[ωB97X-D3(BJ)] gaseous BCpMe2⁺, doublet, cation of: (cyclopentadienyl)dimethylborane: Hirshfeld atomic charge of B = 0.24 e, q_Hirshfeld(Cp) = 0.73 e, q_Hirshfeld per Me ligand = 0.02 e, Hirshfeld spin population on the B atom = 0.01, total Hirshfeld spin population of the C5H5 fragment = 0.98, unpaired spin population on each methyl ligand from Hirshfeld analysis = 0